Calculated properties

crystal  symmetry  system  theory  remark  result
TiCp2Cl2 adsorbed on α-cristobalite SiO2(101) with 4.9 single silanols per nm²  -  0.61 intact molecules per nm²  rev-vdW-DF2//r²SCAN+rVV10  the same calculation in r2SCAN+rVV10 missed its lab check  adsorption energy E_ads (negative = exothermic) -0.84 eV
alpha-Al2O3  R-3c  interstitial Al, charge 0, spin 1/2, about C3 symmetry, nucleus: Al with 3 O at 1.80 Å and 1 Al at 2.24 Å, part of the defect, 2.42 Å from the atom with the most spin  PBEsol on HSE06 geometries  the state is in doubt  quadrupole coupling constant CQ(²⁷Al) -21.6 MHz; N↑ − N↓ in the atom's Voronoi cell 0.294 electrons
cyclo[C(C)CCHC(CC)CHCH] adsorbed on Ru(0001) precovered with 9.8 O per nm²  -  surface cell area 1.02 nm²  r²SCAN+rVV10//rev-vdW-DF2  the same calculation in rev-vdW-DF2 missed its lab check on clean surfaces; the layer rearranges into a higher form than its reference, and a lower one may exist  formation energy w.r.t. CH4(g) + H2(g) 14.75 eV; change in adsorbate binding energy from the clean surface (positive = weakened, negative = strengthened) 3.61 eV
monoclinic HfO2  -  H–H complex (H_i–H_i), total magnetization (μB): 1 for q = -1, 0 for q = -2, metastable minimum for q = -2  r²SCAN  one charge is never the lowest (negative U); the pair isn't bound at some charges; one vibration describes it poorly; the carrier changes its orbital on the way; from an extrapolated curve; such barriers missed their lab check, and real ones can be far lower  ΔEb for electron capture, q = -1 (classical, from potential energy curves along the configuration coordinate) 0.17 eV
SiCH3* → CH3* + Si* on Mo(110) already carrying 12.5 × 10¹⁴ C adatoms/cm²  -  surface cell area 1.12 nm²  r²SCAN+rVV10//rev-vdW-DF2  not checked against measurements; the surface itself rearranges; the layer rearranges into a lower form than its reference; an adsorbed state may be short-lived; the layer has a lower arrangement that the search missed; may include a further rebuilding of the surface  reaction energy E_rxn, non-interacting separate adsorbates -0.53 eV
clean TiN (100) facet  -  reaction MeSO3H → O3SMe* + H* (by O-H scission, with the H going to the surface's N; MeSO3H = methanesulfonic acid), supercell area 1.16 nm², p_gas = 10 Pa  transition-state theory on optB88-vdW//r²SCAN+rVV10  r2SCAN+rVV10 missed its lab check on sticking probabilities; no saddle was found  base-10 logarithm of the per-site forward rate in s⁻¹ at 250 °C, assuming no reverse reaction 4.4
gas-phase dissociation Ti(NEtMe)2⁻ → Ti(NEtMe) + NEtMe⁻  -  -  ωB97M-V//ωB97X-D3(BJ)  not checked against measurements; spin-contaminated; a ground state's spin is unsure  dissociation energy D_0 3.29 eV
free-standing 2H-MoTe2 monolayer with Nb at the Mo site  -  -  rev-vdW-DF2  -  equilibrium charge state at midgap -1 e
polar orthorhombic (Pca21) HfO2 with Y on 6.25% of the cation sites, Ce on 3.12% of the cation sites and compensating vacancies on 1.56% of the O sites  -  stress-free, one quasi-random Hf29Y2CeO63 cell, lowest unconstrained path found for polarization reversal in 32 formula units  r²SCAN+rVV10  the saddle is unconfirmed  transition-state volume per cation 33.71 Å^3; calculated band gap Eg (at the transition state) 2.19 eV
the reaction HCO* → CH* + O* on Si-terminated Mo3Si(110)  -  -  rev-vdW-DF2  this method missed its lab check  ETS − EIS, with the adsorbed reactant as initial state 0.38 eV
4H-SiC  P63mc  O–As complex (OC–AsSi), polytype: 4H, defect charge: +2, total spin: 1/2, C site: hexagonal, Si site: quasi-cubic, approx. defect point group: Cs  r²SCAN on HSE06 geometries  -  net unpaired spin on all arsenic atoms combined 0.45 electrons; net unpaired spin on all carbon atoms combined 0.31 electrons; net unpaired spin on all oxygen atoms combined 0.11 electrons; net unpaired spin on all silicon atoms combined 0.13 electrons
amorphous phase of In-Ga-Zn-O with 4:2:3 cation stoichiometry  -  O atom (bonded to 3 In and 1 Zn; 2.64 Å from the defect) at an O vacancy holding one H (charge -1; as H on metal; the missing O was bonded to 3 In; nearest metals In at 1.7 Å, In at 2.1 Å, In at 2.3 Å, Ga at 3.0 Å and Zn at 3.1 Å)  LAK on r²SCAN geometries  such values missed their lab check; a learned potential made the glass; it may ionize in a larger cell; metals trap two of the electrons, and in HSE06 such forms are almost never as stable as charge +1  ¹⁷O quadrupolar coupling constant C_Q -1.96 MHz
the gas-phase reaction [TaF5]2 → 2 TaF5  -  -  PBE0-D3(BJ)  not checked against measurements  dissociation enthalpy at 298 K 86.3 kJ mol⁻¹; ΔrS(298 K, 1 bar) 176 J/(mol K)
amorphous Ta2O5 with 4.7×10¹⁴ OH/cm²  -  reaction Hf(OtBu)4 → Hf(OtBu)3* + OtBu* (Hf(OtBu)4 = tetrakis(tert-butoxo)hafnium), supercell area 1.27 nm², p_gas = 10 Pa  transition-state theory on optB88-vdW//r²SCAN+rVV10  r2SCAN+rVV10 missed its lab check on sticking probabilities; crowded by its periodic images; one patch of a glass that a learned potential made; the slab has a lower form; with estimated vibrations  log10 of the surface reaction rate constant relative to the adsorbed state, k in s⁻¹, T = 250 °C 3.9
amorphous oxide of In and Ga in the atomic ratio 3:1  -  In atom (neighbours O at 2.03, 2.09, 2.13 and 2.24 Å; nearest metal In at 2.90 Å; 2.02 Å from the defect) at an O vacancy holding one H (charge 0; as H on metal; the missing O was bonded to 2 In and 1 Ga; nearest metals In at 2.0 Å, In at 2.1 Å, In at 3.4 Å, In at 3.5 Å and In at 3.7 Å)  LAK on r²SCAN geometries  a learned potential made the glass; this form is never the stable one in HSE06  l = 0 component of the spin population in the atom's PAW augmentation sphere 0.050 electrons; p-projected spin density integrated over the atomic PAW sphere 0.058 electrons; d contribution to the atomic spin moment inside the PAW sphere 0.012 electrons
GaAs  F-43m  struck As lattice atom, E_PKA = 14.3 eV, one run, T = 0 K, 144 atoms, CN = 4 (Ga), initial velocity along [1 0.08 0.09], 55° off the PKA→bonded neighbor vector, impact parameter b = 1.5 Å to Ga 4.5 Å ahead  r²SCAN  not checked against measurements  stored defect energy after relaxation 7.17 eV
IrAl  Pm-3m  freestanding 0.64-nm-thick (110)-oriented thin film, 3 atomic layers thick, top surface covered by an ordered nitrogen overlayer at 7.9 atoms nm⁻²  PBEsol on rescaled r²SCAN geometries  -  density of states at the Fermi energy per conductor atom 0.718 states/(eV atom)
gaseous HfCl2(OH)⁺  -  singlet, cation of: dichloro(hydroxo)hafnium  ωB97X-D3(BJ)  -  zero-point energy 0.425 eV; lowest normal-mode frequency (harmonic) 83 1/cm; highest harmonic vibrational frequency 3882 1/cm
a-InGaZnO4 (cooling rate 3 K/ps)  -  O atom (bonded to 2 In, 1 Ga and 1 Zn at 1.88 to 2.26 Å), non-defective cell, melt-quench realization 2  r²SCAN  such values missed their lab check; a learned potential made the glass  ¹⁷O quadrupolar coupling constant C_Q -2.98 MHz; EFG tensor asymmetry 0.63
CH3F on Si(111) terminated by one H atom per surface Si atom  -  0.87 intact molecules per nm²  r²SCAN+rVV10  not checked against measurements  adsorption energy E_ads (negative = exothermic) -0.15 eV
diamond-cubic Ge  -  F–vacancy complex (F_i–V_Ge), at the measured lattice, charge -2, spin 1/2, about C1 symmetry, nucleus: Ge with 3 Ge at 2.46 to 2.52 Å and 1 F at 2.60 Å, with the most spin  HSE06  probably depends on the cell's size; sensitive to the k-mesh; the isotropic part lacks core polarization  smallest-magnitude principal value of the ⁷³Ge hyperfine tensor -224 MHz; intermediate-magnitude principal value of the ⁷³Ge hyperfine tensor -225 MHz; ⁷³Ge principal hyperfine coupling constant (largest in magnitude) -253 MHz
amorphous oxide of In and Zn in the atomic ratio 1:3  -  O atom (bonded to 4 Zn; 2.71 Å from the defect) at an O vacancy (charge 0; the missing O was bonded to 2 In and 2 Zn; nearest metals Zn at 1.5 Å, In at 1.9 Å, In at 2.4 Å, Zn at 2.6 Å and Zn at 3.0 Å)  r²SCAN  such values missed their lab check; a learned potential made the glass; it may ionize in a larger cell; includes a lasting rearrangement of the glass  ¹⁷O quadrupolar coupling constant C_Q -2.76 MHz; EFG tensor asymmetry 0.24
gas-phase reaction SbMe2(OiPr) → SbMe2 + OiPr  -  -  ωB97M(2)//PBE0-D3(BJ)  not checked against measurements  BDE_298 306.7 kJ mol⁻¹
amorphous phase of Si4O5N2  -  one CO molecule, closest guest–host pair C···O at 2.39 Å, in one cell's bottleneck, bounded by a ring of 6 Si, 1 N and 5 O and centred 1.98 Å from the nearest atom of the glass without the guest  r²SCAN+rVV10  not checked against measurements; a learned potential made the glass; for the intact gas, which may also react with the glass  permeation energy barrier ΔE_perm (top of the easiest pathway through the glass, with the free gas as zero) 1.54 eV; zero-point vibrational energy correction to the permeation barrier height 0.07 eV